compound; case; theory; remark; log10 of the reverse rate coefficient in s⁻¹ per surface site at 300 °C, for unit coverages of the reacting species
the reaction cyclo[CH2CH2CHCHCH2CHCHCH]* → cyclo[CH2CHCHCH2CHCHCHCH]* + H* on Al/Cu-terminated θ-CuAl2(101); -; harmonic transition-state theory on rev-vdW-DF2; "this method missed its lab check on barriers; the surface itself rearranges"; 7.0
the reaction Ru(cymene)(chd)* + O* → Ru(cyclo[C(CH(CH3)2)CHCHC(CH2)CHCH])(chd)* + OH* on Ru(0001); chd: 1,3-cyclohexadiene, cymene: p-cymene; harmonic transition-state theory on r2SCAN+rVV10//rev-vdW-DF2; "the same calculation in rev-vdW-DF2 missed its lab check on barriers; an adsorbate's ring lies on the surface, and has nearly left its metal"; -20.2
Langmuir–Hinshelwood step between Rh(hfac)* and O* forming Rh* and CF3C(O)2CHC(CF3)O* on Rh(100); hfac: hexafluoroacetylacetonate; harmonic transition-state theory on RPBE//rev-vdW-DF2; "the saddle is only one stage's, and another may be higher; the barrier may be too low, as DFT didn't follow the whole path; the barrier may be far too high, as the path may not begin at the reactant's lowest pose; DFT didn't follow the whole path"; 6.3